Calculated properties

Compound & Symmetry & Method & DOS at the Fermi level [per eV per atom] \\
\hline
Ba2Ag6InAl & C2/m & DFT-r2SCAN & 0.37 \\
CaRuRhSi2 & I-4m2 & DFT-r2SCAN & 0.47 \\